Computed values

With PBE0-D3(BJ)//ωB97X-D3(BJ), we obtain for the gas-phase abstraction MoO2I2 + CH3 → MoO2I + CH3I (remark: the same calculation in ωB97M-V missed its lab check on activation energies; the saddle lies below the separated products; part of the path wasn't followed, so the barrier may be higher) a transition-state enthalpy at 298 K (relative to the separated reactants, doublet path) of 8.9 kJ/mol.